Simulation summary

Mg3Y2Au2 in Cmmm / PBEsol / E_f: -0.5 eV/atom
BaIr in P63/mmc, hexagonal, neutral V_Ir center (site 1 of 2), supercell of 32 atoms / MS0 / density of states N(E) averaged over approximately E_F ± 0.4 eV: 1.102 states/eV per atom
AlInN4ScY in Cm, monoclinic / PBEsol / avg. distance from Sc to its 6 NNs: 2.231 Å / avg. distance from Al to its 6 NNs: 2.154 Å
TiZnZr4(101) slab in P4/mmm, tetragonal, 6.0 Å thin film / r2SCAN / average distance from each atom to its closest neighbor: 2.941 Å / extent of the slab's atomic coordinates along the surface normal: 5.037 Å / minimum nearest-neighbour distance: 2.896 Å
Sr2RuCoSi2 in P-4m2 / r²SCAN+rVV10 / density of states N(E) averaged over approximately E_F ± 0.4 eV: 0.542 states/eV per atom
CoAl3 in P-3m1, (10-10) surface, 14.6 Å film / BLYP / magnetization M: 0.1 μB per atom
hexagonal GaP, Br_P center, on 1 of 18 sublattice sites / r2SCAN / cell length a: 3.883 Å / unit cell dimension c: 6.336 Å / ⟨d_NN⟩ (dopant site, 4-fold coordination): 2.738 Å / lattice volume change on a per-atom basis: 2.107 %
S4Ta3 in P63/m, hexagonal / PET-OMat-S (machine-learned potential) / bulk elastic modulus: 95 GPa
YInGaN3 in P21, (001) surface, 10.6 Å film / HSEsol / computed band gap: 2.2 eV
Mo3Nb2Si10 in Fmmm, orthorhombic, neutral Si_Mo center (site 1 of 2), supercell of 45 atoms / PBEsol / density of states N(E) averaged over approximately E_F ± 0.4 eV: 0.231 states/eV per atom
ordered Cd0.25Hg0.75Se in I-42m, tetragonal / HSEsol / cell volume per atom: 28 Å3/atom
Ca3InPt8 in R3m, rhombohedral, Sn_In center, on 1 of 4 sublattice sites / PBEsol / substitutional energy: 0.2 eV
Pt4CuGa in C2/m, (100) surface, 22.0 Å film / optPBE-vdW (remark: doubtful: it includes the strain energy of another functional's geometry) / γ_surf: 1.7 J/m2
HfIr2Mg(110) slab in Fm-3m, cubic, 11.2 Å thin film / optB88-vdW (remark: doubtful) / density of states N(E) averaged over approximately E_F ± 0.2 eV: 0.495 states/eV per atom
NiPt2(001) slab in I4/mmm, tetragonal, 11.0 Å thin film / HSE06 (remark: doubtful: it includes the strain energy of another functional's geometry) / γ_surf: 1.7 J/m2
CdO3Zn2(100) slab in I-4m2, tetragonal, 6.6 Å thin film / PBEsol / VBM depth below vacuum: 5.8 eV